crystal	symmetry	system	theory	remark	result
Si3GeSn2	Imm2, No. 44	ε_[001] = -0.8%, uniaxial	GFN1-xTB (tight binding)	-	energy relative to the unstrained cell 0.140 meV/atom; uniaxial stress, positive in tension -0.400 GPa
GaBNAs	P-6m2, No. 187	ε_[11-20] = +1%, uniaxial	DFT (LDA)	-	energy relative to the unstrained cell 1.666 meV/atom; uniaxial stress, positive in tension 3.439 GPa
InGaPAs	Pmm2, No. 25	biaxial ε∥ = -1.5%, (001) plane	DFT-PBE	-	energy relative to the unstrained cell 3.510 meV/atom; mean in-plane stress, positive in tension -1.481 GPa
Sn3Ge4Si5	P3m1	-1.5% biaxial strain in the (0001) plane	DFT-PBE	-	energy relative to the unstrained cell 5.328 meV/atom; mean in-plane stress, positive in tension -2.278 GPa
HfSSe	P2_1/m, No. 11	ε_[001] = +1.6%, uniaxial	SevenNet-l3i5+D3(BJ) (machine-learned potential)	-	energy relative to the unstrained cell 1.761 meV/atom; uniaxial stress, positive in tension 1.546 GPa
β-tin selenide	-	ε_[100] = -3%, uniaxial	rev-vdW-DF2	-	energy relative to the unstrained cell 4.618 meV/atom; uniaxial stress, positive in tension -1.812 GPa
Se5Te	C2, No. 5	biaxial ε∥ = -3%, (010) plane	DFT (LDA)	-	energy relative to the unstrained cell 13.61 meV/atom; mean in-plane stress, positive in tension -3.000 GPa
VFe3N	P4/mmm, No. 123	biaxial ε∥ = -0.5%, (110) plane	DFT (LDA)	doubtful	energy relative to the unstrained cell 0.931 meV/atom; mean in-plane stress, positive in tension -2.919 GPa
BaSrSb4O12	P2/m, No. 10	ε_[100] = +0.75%, uniaxial	MACE-MPA-0 (machine-learned potential)	-	energy relative to the unstrained cell 0.427 meV/atom; uniaxial stress, positive in tension 1.168 GPa
zinc-blende cadmium telluride	-	ε_[001] = +1.6%, uniaxial	MACE-MPA-0 (machine-learned potential)	-	energy relative to the unstrained cell 0.565 meV/atom; uniaxial stress, positive in tension 0.321 GPa
luzonite-type In3GaAs4	P-43m	+3% biaxial strain in the (001) plane	PBE+D3	-	energy relative to the unstrained cell 10.35 meV/atom; mean in-plane stress, positive in tension 2.018 GPa
BaSrZr2O6	Amm2, No. 38	ε_[001] = -1.2%, uniaxial	rigid-ion Morse (force field)	doubtful	energy relative to the unstrained cell 1.517 meV/atom; uniaxial stress, positive in tension -2.785 GPa